derived from HSE06, and from the study of self-trapping (r2SCAN, with the carrier's self-interaction removed), with any spin-orbit correction predicts that YAG (Y3Al5O12) in Ia-3d has a calculated conduction band minimum relative to the small hole polaron level, with any spin-orbit correction to Eg of 4.18 eV.
derived from HSE06, and from the study of self-trapping (r2SCAN, with the carrier's self-interaction removed), with any spin-orbit correction predicts that PbSb2O6-type calcium metaantimonate has a calculated conduction band minimum relative to the small hole polaron level, with any spin-orbit correction to Eg of 2.91 eV.
derived from HSE06, and from the study of self-trapping (r2SCAN+rVV10, with the carrier's self-interaction removed), with any spin-orbit correction predicts that Te₂O₅ (tellurium pentoxide) in #4 has a calculated conduction band minimum relative to the small hole polaron level, with any spin-orbit correction to Eg of 1.58 eV.
derived from HSE06, and from the study of self-trapping (r2SCAN, with the carrier's self-interaction removed), with any spin-orbit correction gives Ba3CaP2Br2 in Cm a calculated conduction band minimum relative to the small hole polaron level, with any spin-orbit correction to Eg of 1.31 eV.
derived from HSE06, and from the study of self-trapping (r2SCAN+rVV10, with the carrier's self-interaction removed), with any spin-orbit correction gives Ba2ZnGe2OS6 in P-421m a calculated conduction band minimum relative to the small hole polaron level, with any spin-orbit correction to Eg of 1.70 eV.
derived from HSE06, and from the study of self-trapping (r2SCAN, with the carrier's self-interaction removed), with any spin-orbit correction gives RbOCN (rubidium cyanate) in #46 a calculated conduction band minimum relative to the small hole polaron level, with any spin-orbit correction to Eg of 4.31 eV.
derived from HSE06, and from the study of self-trapping (r2SCAN, with the carrier's self-interaction removed), with any spin-orbit correction predicts that zinc aluminate spinel in #227 has a calculated conduction band minimum relative to the small hole polaron level, with any spin-orbit correction to Eg of 4.99 eV.
derived from HSE06, and from the study of self-trapping (r2SCAN, with the carrier's self-interaction removed), with any spin-orbit correction predicts that Li2GeO3 in Cmc21 has a calculated conduction band minimum relative to the small hole polaron level, with any spin-orbit correction to Eg of 3.34 eV.
derived from HSE06, and from the study of self-trapping (r2SCAN, with the carrier's self-interaction removed), with any spin-orbit correction gives InMg₂CuS₄ in #121 a calculated conduction band minimum relative to the small hole polaron level, with any spin-orbit correction to Eg of 2.17 eV.
derived from HSE06, and from the study of self-trapping (r2SCAN+rVV10, with the carrier's self-interaction removed), with any spin-orbit correction gives LiSnCl₃ (lithium trichlorostannate) in #148 a calculated conduction band minimum relative to the small hole polaron level, with any spin-orbit correction to Eg of 1.35 eV.
derived from HSE06, and from the study of self-trapping (r2SCAN, with the carrier's self-interaction removed), with any spin-orbit correction predicts that YRb₅O₄ in #59 has a calculated conduction band minimum relative to the small hole polaron level, with any spin-orbit correction to Eg of 2.21 eV.
derived from HSE06, and from the study of self-trapping (r2SCAN, with the carrier's self-interaction removed), with any spin-orbit correction predicts that rutile SnO2 in P42/mnm has a calculated conduction band minimum relative to the small hole polaron level, with any spin-orbit correction to Eg of 1.74 eV.
derived from HSE06, and from the study of self-trapping (r2SCAN+rVV10, with the carrier's self-interaction removed), with any spin-orbit correction predicts that AlAgP₂S₆ in #5 has a calculated conduction band minimum relative to the small hole polaron level, with any spin-orbit correction to Eg of 2.51 eV.
derived from HSE06, and from the study of self-trapping (r2SCAN, with the carrier's self-interaction removed), with any spin-orbit correction predicts that TaCuRb₂S₄ in #70 has a calculated conduction band minimum relative to the small hole polaron level, with any spin-orbit correction to Eg of 2.78 eV.
derived from HSE06, and from the study of self-trapping (r2SCAN, with the carrier's self-interaction removed), with any spin-orbit correction gives orthorhombic LaYO3 in Pnma a calculated conduction band minimum relative to the small hole polaron level, with any spin-orbit correction to Eg of 4.79 eV.
derived from HSE06, and from the study of self-trapping (r2SCAN, with the carrier's self-interaction removed), with any spin-orbit correction predicts that zinc-blende beryllium monoxide has a calculated conduction band minimum relative to the small hole polaron level, with any spin-orbit correction to Eg of 6.25 eV.